Simulation summary

osmium tetrachloride (OsCl<sub>4</sub>) (Cmmm, #65), Sb<sub>Os</sub> center, 1 of 6 replaced
functional: r²SCAN+rVV10
largest spin moment on one atom: 1.267 μB

Cs3RbLi2Sb2 (Pm)
functional: vdW-DF-C09
remark: doubtful
hole mass (harmonic mean over directions): 3.791 m_e

potassium uranate (K<sub>2</sub>UO<sub>4</sub>) (I4/mmm, #139), (001) facet, 19.8 Å thick layer
functional: HSEsol
computed band gap: 3.94 eV

cobalt(III) chloride (CoCl<sub>3</sub>) (R-3, #148), 2D sheet, 1 ML
functional: HSE06 hybrid DFT
computed band gap: 3.49 eV